Compound & Symmetry & Case & Method & Remark & Isotropic ¹⁷⁷Hf hyperfine coupling a [MHz] & Axial ¹⁷⁷Hf hyperfine coupling b (A∥ = a + 2b) [MHz] \\
\hline
monoclinic HfO2 & P21/c & Ir on Hf's site, charge -2, spin 1/2, about C1 symmetry, nucleus: Hf with 7 O at 2.04 to 2.30 Å, 3.59 Å from the atom with the most spin & HSE06 & hardly checked against measurements for such a metal; this charge is never the stable one; the isotropic part lacks core polarization & 18.6 & 1.27 \\
HZO & Pc & N$_\text{O}$–Y$_\text{Zr}$ center, polar orthorhombic phase, Hf and Zr in alternate (001) planes, charge +3, spin 1/2, on the O site with 1 Hf and 2 Zr at a mean 2.11 Å, about C1 symmetry, nucleus: Hf with 6 O at 1.98 to 2.24 Å and 1 N at 2.25 Å, 2.25 Å from the atom with the most spin & DD-PBE0 on HSE06 geometries & the isotropic part lacks core polarization & -12.8 & 4.96 \\